Calculated properties

1. gallium nitride, Mn atom occupying a Ga lattice site complexed with an In atom occupying a Ga lattice site, charge +1, spin 3/2, about C1 symmetry, nucleus: Ga with 4 N at 1.92 to 1.95 Å, 3.26 Å from the atom with the most spin: PBEsol on HSE06 geometries quadrupole coupling eQVzz/h of ⁶⁹Ga 11.0 MHz, net spin on the atom (in its Voronoi cell) 0.016 electrons
2. monoclinic gallium oxide, H at an interstitial site complexed with a Li atom occupying a Ga lattice site, charge +1, spin 1, on the Ga site with 4 O at a mean 1.84 Å, about Cs symmetry, nucleus: Ga with 4 O at 1.82 to 1.85 Å, 3.25 Å from the atom with the most spin: HSE06 quadrupole coupling eQVzz/h of ⁶⁹Ga -18.6 MHz, field-gradient asymmetry η 0.68, net spin on the atom (in its Voronoi cell) -0.004 electrons, net s spin on the atom (in its PAW sphere) -0.002 electrons, net p spin on the atom (in its PAW sphere) -0.004 electrons, net d spin on the atom (in its PAW sphere) 0.002 electrons